Calculated properties

B2 AlRh (space group Pm-3m) / phonons alone in PBEsol, at 300 K / electron mean free path at 300 K 54.9 nm
RhNbP (space group Pnma) / phonons alone in PBEsol, at 300 K / electron mean free path at 300 K 1.3 nm
cubic perovskite NbBaO₃ / phonons alone in PBEsol, at 300 K / electron mean free path at 300 K 18.4 nm
rock-salt LaSe (space group Fm-3m) / phonons alone in PBEsol, at 300 K / electron mean free path at 300 K 7.2 nm
PbTb₂N (space group P6₃/mmc) / phonons alone in r²SCAN, at 300 K / electron mean free path at 300 K 9.3 nm
Sn₃Ag₈ (space group C2/m) / phonons alone in r²SCAN, at 300 K / electron mean free path at 300 K 9.5 nm
B1 ZrN / phonons alone in PBEsol, at 300 K / electron mean free path at 300 K 6.2 nm
Ti2ZnN (space group P63/mmc) / phonons alone in r²SCAN, at 300 K / electron mean free path at 300 K 5.29 nm
HfSb (space group P2₁3) / the Boltzmann equation for a metal (on r²SCAN's electron-phonon coupling, with PBEsol's spin-orbit correction) / electron mean free path at 300 K 8.7 nm / intrinsic (phonon-limited) resistivity ρ at 300 K 23.18 micro-ohm cm / r2SCAN resistivity of a square wire of width 8 nm at 300 K, including any spin-orbit correction 43.2 micro-ohm cm / τ_Drude (300 K, r2SCAN, SOC-corrected where applicable) 13.7 fs / ρ_max/ρ_min over directions (r2SCAN, SOC-corrected where applicable) 1.00 / phonon-limited resistivity at 300 K along the most conductive direction (r2SCAN, with any spin-orbit correction) 23.18 micro-ohm cm
In₂Pd₈As (space group P4/mmm) / phonons alone in PBEsol, at 300 K / electron mean free path at 300 K 19.7 nm
Mg3Ag3Ga8 (space group Immm) / phonons alone in r²SCAN, at 300 K / electron mean free path at 300 K 10.9 nm
Al₃ZnCa (space group I4mm) / phonons alone in r²SCAN, at 300 K / electron mean free path at 300 K 21.4 nm / intrinsic (phonon-limited) resistivity ρ at 300 K 10.60 micro-ohm cm